Simulation summary

We ran PBEsol on MoW₈Ir₃Pt₃Al₉ (P1) and found that its enthalpy of formation is -0.14 eV per atom.
When Ba5SrS6 (C2/m) is calculated with r2SCAN, the enthalpy of formation is -2.45 eV per atom.
We ran PBEsol on MgMn₄ZnSe₆ (Amm2) and found that its enthalpy of formation is -0.40 eV per atom.
We ran SCAN+rVV10 on Ti₈C₄NO₃ (R3̄m) (remark: doubtful: it includes the strain energy of another functional's geometry) and found that its enthalpy of formation is -1.93 eV per atom.
We ran SevenNet-0 (machine-learned potential) on Ca₂LaIr (Pnma) and found that its enthalpy of formation is -0.42 eV per atom.
When Ba₂LaAcO₄I₂ (Amm2) is calculated with r2SCAN, the enthalpy of formation is -3.14 eV per atom.
When Zr₄CN₃ (P3̄m1) is calculated with r²SCAN+D3(BJ)-ATM, the enthalpy of formation is -1.69 eV per atom.
We ran HSE06 on LaPtSiGe (Amm2) and found that its enthalpy of formation is -1.10 eV per atom.